DFT (PBEsol) run on K2PdZnCdCl8 (space group Cm) finished: mean distance from Zn to its 4 nearest neighbours = 2.327 Å, mean distance from Cd to its 4 nearest neighbours = 2.614 Å
r2SCAN+rVV10 run on ZnWS4 (space group C2/c) finished: mean distance from Zn to its 4 nearest neighbours = 2.348 Å
DFT (PBEsol) run on MgZnS2 (space group Cm) finished: mean distance from Zn to its 4 nearest neighbours = 2.335 Å
DFT (PBEsol) run on Ba4ZnHgAsP3 (space group P1) finished: mean distance from Zn to its 4 nearest neighbours = 2.627 Å
r2SCAN meta-GGA run on Zn3HgSe4 (space group Cm) finished: mean distance from Zn to its 4 nearest neighbours = 2.473 Å, mean distance from Hg to its 4 nearest neighbours = 2.631 Å
HSE06 hybrid DFT run on ZnCd3Hg2S6 (space group P1) finished: mean distance from Zn to its 4 nearest neighbours = 2.368 Å
r2SCAN meta-GGA run on Zn2Cu2Sn3SiP8 (space group C2) finished: mean distance from Zn to its 4 nearest neighbours = 2.359 Å, mean distance from Cu to its 4 nearest neighbours = 2.281 Å
DFT (PBEsol) run on Zn2Hg2S3Se (space group Pm) finished: mean distance from Zn to its 4 nearest neighbours = 2.355 Å
r2SCAN meta-GGA run on ZnCu3Sn3SiP8 (space group C2) finished: mean distance from Zn to its 4 nearest neighbours = 2.345 Å, mean distance from Cu to its 4 nearest neighbours = 2.274 Å
HSE06 hybrid DFT run on Cu2ZnCdGa2S6 (space group P1) finished: mean distance from Zn to its 4 nearest neighbours = 2.350 Å
r2SCAN meta-GGA run on Ag4ZnCdAl2Te8 (space group C2) finished: mean distance from Zn to its 4 nearest neighbours = 2.655 Å, mean distance from Cd to its 4 nearest neighbours = 2.814 Å
r2SCAN meta-GGA run on CdMgZn4Te6 (space group Cm) finished: mean distance from Zn to its 4 nearest neighbours = 2.670 Å, mean distance from Mg to its 4 nearest neighbours = 2.757 Å
HSE06 hybrid DFT run on Mg2Zn5Hg3S6Se4 (space group C2) finished: mean distance from Zn to its 4 nearest neighbours = 2.390 Å, mean distance from Hg to its 4 nearest neighbours = 2.594 Å
r2SCAN meta-GGA run on ZnHg4Se2Te3 (space group Cm) finished: mean distance from Zn to its 4 nearest neighbours = 2.562 Å, mean distance from Hg to its 4 nearest neighbours = 2.787 Å
HSE06 hybrid DFT run on MgZn3Si4N8 (space group C2) finished: mean distance from Zn to its 4 nearest neighbours = 2.056 Å, mean distance from Mg to its 4 nearest neighbours = 2.060 Å
r2SCAN meta-GGA run on Zr3Pt3Zn2Ga (space group Amm2) finished: mean distance from Zn to its 4 nearest neighbours = 2.642 Å
r2SCAN meta-GGA run on Cd2Zn5HgS2Te6 (space group Amm2) finished: mean distance from Zn to its 4 nearest neighbours = 2.599 Å
r2SCAN meta-GGA run on Be2Zn5Hg3Te10 (space group Pm) finished: mean distance from Zn to its 4 nearest neighbours = 2.641 Å, mean distance from Hg to its 4 nearest neighbours = 2.802 Å